crystal  space group  system  functional  remark  result  observed
rhombohedral Zn4Hg2S5Se  R3m  -  vdW-DF-cx  -  calculated Eg (direct) 0.584 eV  -
tetragonal Ag2RuSc3  P4/mmm  -  PET-OMat-S (machine-learned potential)  -  Voigt–Reuss–Hill shear modulus 38.64 GPa; Hill-averaged Young's modulus 101.7 GPa; elastic constant C11 150.6 GPa; elastic constant C12 66.06 GPa; elastic constant C13 70.09 GPa; elastic constant C33 119.4 GPa  -
rhombohedral Rh4Pt3Ir  R-3m  at 3 GPa  PET-OMat-S (machine-learned potential)  without LO-TO splitting  highest-frequency Γ mode without LO–TO splitting 228 cm^-1  -
tetragonal AlGa2BP4  P-42m  on the lattice of Ga2AlBAs4  B3PW91  -  calculated Eg (direct) 2.401 eV  -
orthorhombic SnLaSiSb  Pmmm  -  LAK  doubtful  average DOS within approximately ±0.4 eV of the Fermi level 0.528 states/eV per atom  -
tetragonal Al2SSe2  I41md  -  r2SCAN  -  total (electronic + ionic) dielectric constant 6  -
orthorhombic GaNiRuSi  Pmmm  -  HSE06  without LO-TO splitting  highest-frequency Γ mode without LO–TO splitting 336 cm^-1  -
orthorhombic ZnLa3Mg2  Cmmm  -  optB88-vdW  -  volume 29 Å³ per atom  -
tetragonal Mo5TiSb2  P-4m2  -  HSE06  -  minimum optical phonon frequency ω_min at the Γ point (imaginary modes negative) 117.1 cm^-1  -
tetragonal Al5CoLa  P4/mmm  at 3 GPa  PBEsol  -  minimum optical phonon frequency ω_min at the Γ point (imaginary modes negative) 147.9 cm^-1  -
CdInPSe  R3m  -4.5% uniaxial strain along [0001], other dimensions held  r2SCAN  -  calculated Eg (direct) 0.960 eV  -
orthorhombic Al4InN5  Imm2  -  PBEsol  without LO-TO splitting  highest-frequency Γ mode without LO–TO splitting 768 cm^-1  -
trigonal Be3Cd3S2Se4  P3m1  -  AM05  -  directionally averaged hole effective mass (harmonic mean) 0.451 mₑ  -
trigonal GaAlPBi  P3m1  -  LDA  doubtful: it includes the strain energy of another functional's geometry  formation energy from the elements -0.1 eV per atom  -
trigonal Sn11C  P3m1  -  GFN1-xTB (tight binding)  without LO-TO splitting  highest-frequency Γ mode without LO–TO splitting 594 cm^-1  -
rhombohedral PtNiF6  R-3  -  PBEsol+SOC  -  maximum site-projected spin moment 1.608 μB; magnitude of the largest atomic orbital magnetic moment 0.108 μB  -
tetragonal Ir2YGeP  I4mm  -  PBEsol  -  volume 16 Å³ per atom  -
trigonal Sn4Si3C  P3m1  +2.25% biaxial strain in the (0001) plane  GFN1-xTB (tight binding)  -  strain energy 5.929 meV per atom; avg. in-plane stress (+ = tension) 1.918 GPa  -
AgAlS2  R-3m  -1% biaxial strain in the (0001) plane  PBEsol  -  strain energy 1.892 meV per atom; avg. in-plane stress (+ = tension) -1.467 GPa  -
orthorhombic Ir4CaSrGe4  Cmmm  -  PET-OMAD-S (machine-learned potential)  -  bulk modulus 117 GPa  -
monoclinic Te4Sb3AsBr4  Cm  -  rVV10  -  bulk modulus 24 GPa  -
rhombohedral Sn2SeS3  R-3m  -  DD-r2SCANH  -  calculated Eg (direct) 1.872 eV  -
TaB  Cmcm  +0.75% uniaxial strain along [001]  r2SCAN  -  average DOS within approximately ±0.2 eV of the Fermi level 0.199 states/eV per atom; average vF 6.753 10⁵ m/s; strain energy 0.922 meV per atom; uniaxial normal stress (compression negative) 3.731 GPa  -
trigonal Ge2As2Te5  P-3m1  -  rVV10  -  minimum optical phonon frequency ω_min at the Γ point (imaginary modes negative) -76.45 cm^-1  -
tetragonal Mn2CoFe3  P4/mmm  -  HSE06  doubtful: the cell isn't fully relaxed  average DOS within approximately ±0.2 eV of the Fermi level 0.452 states/eV per atom; spin polarization around the Fermi energy -47.49 %; maximum site-projected spin moment 3.982 μB  -
monoclinic ScYO4  Cm  +2% biaxial strain in the (010) plane  PBEsol  -  calculated Eg (direct) 3.430 eV  -
triclinic AlGaCdSSe3  P1  -  r2SCAN  without LO-TO splitting  highest-frequency Γ mode without LO–TO splitting 416 cm^-1  -
cubic AlGaNi2  Fm-3m  -  HSE06  doubtful: it includes the strain energy of another functional's geometry  formation energy from the elements -0.6 eV per atom  -
monoclinic RhScLi2O4  P2/m  -  optB88-vdW  -  volume 10 Å³ per atom  -
SrCuSi3  I4mm  -  PBEsol  -  volume 17 Å³ per atom  -
tetragonal AgCu3  I4/mmm  on the lattice of Pd3Ag  r2SCAN  -  average DOS within approximately ±0.2 eV of the Fermi level 0.305 states/eV per atom; average vF 11.14 10⁵ m/s; free-carrier plasma energy averaged over all directions 8.396 eV; in-plane Drude plasma frequency 8.327 eV; ρ0λ averaged over transport directions 8.238 10⁻¹⁶ Ω m²; basal-plane ρλ 8.344 10⁻¹⁶ Ω m²  -
4H-ZnS  -  +0.8% uniaxial strain along [0001]  r2SCAN  -  a 3.800 Å; cell length c 12.56 Å; density ρ 4.120 g/cm³; average nearest-neighbor distance 2.335 Å; shortest Zn–neighbor distance in the first coordination shell 2.334 Å; longest Zn–neighbour distance in the first coordination sphere 2.344 Å  unstrained ZnS (4H, P63mc): a = 3.814, c = 12.46 Å; unstrained ZnS (α, hexagonal, P63mc): density 3.98 g/cm³